compound, symmetry, case, theory, on-site IFC of Mn (isotropic) [eV/Å²]
zinc-blende GaSb, F-43m, "Mn on the Ga site, -1 charge state with 5 unpaired e⁻", r2SCAN, 7.1